B₂FeMn₃ (Fmm2), biaxial ε_∥ = -1%, (001) plane by r²SCAN => maximum first-shell Mn–neighbour separation r_max 2.769 Å, relative change in the (001) interplanar spacing 1.145 %
Fe₃Mn₂ (Fmmm), under an applied pressure of 3 GPa by GGA-PBEsol => maximum first-shell Mn–neighbour separation r_max 2.414 Å, dilatation ΔV/V -1.219 %